Ir(111) with a quarter monolayer of O adsorbed at fcc hollows in a (2×2) pattern, surface Ir atom (bonded to 9 Ir, and to Si of the adsorbate; 1.2 Å below the adsorbate-free surface's top heavy atom) beside reacted SiH3 (split into Si (on Ir and O), OH (with O from the slab, with no bond to the surface) and 2 × H (on Ir)), adsorbed at an areal density of 0.98/nm² / r2SCAN on r2SCAN+rVV10 geometries (remark: other products may be lower) / Bader charge of Ir (ground state) -0.51 e / Bader charge of Ir (with the core hole, counting its charge) -0.61 e
one Ir atom on free-standing monolayer 1H-MoS2 with two S vacancies, one in each face and as close as they can be, at 4% biaxial tension, where it lands / r2SCAN+rVV10 / Bader charge of Ir -0.70 e / Hirshfeld moment of Ir 0.08 μB / net spin moment 1 μB / shortest Ir-Mo distance 2.36 Å